amorphous Si4O5N2, reaction Si-O + H2 → Si-H + H-O of one molecule with one Si-O bond, at one 1.69 Å bond picked for a low transition state, with the attacked Si bonded to 3 N and 1 O, and the leaving O to 2 Si at an angle of 94° to the bond by transition-state theory on r2SCAN+rVV10 (remark: not checked against measurements; a learned potential made the glass; other bonds change too; no tunnelling or back reaction) -> log10(A/s⁻¹) at 25 °C (ZPE term included in A) 10.8, log10 of the reaction rate constant k in s⁻¹ at 400 °C, starting from the molecular precursor state beside the bond -1.0, log₁₀ k_eff (effective rate per bond in s⁻¹, equilibrium with 1 bar gas, 400 °C) -5.6, log10(A/s⁻¹) at 400 °C (ZPE term included in A) 11.0, log10 of the reaction rate constant k in s⁻¹ at 900 °C, starting from the molecular precursor state beside the bond 4.1, log₁₀ k_eff (effective rate per bond in s⁻¹, equilibrium with 1 bar gas, 900 °C) -0.4